Calculated properties

A Ga atom (with a share of the trapped electrons; neighbours O at 1.93, 1.95 and 1.97 Å; nearest metal Zn at 2.60 Å; 1.29 Å from the defect) at an O vacancy (charge 0; the missing O was bonded to 2 Ga and 1 Zn; nearest metals Ga at 1.3 Å, Zn at 1.8 Å, Ga at 2.4 Å, Ga at 2.9 Å and Zn at 3.5 Å) in a-GaZnO (Ga:Zn = 5:1) was studied in r²SCAN (remark: such values missed their lab check; a learned potential made the glass), where its ⁷¹Ga QCC (C_Q) equals -29.0 MHz and its EFG tensor asymmetry equals 0.18.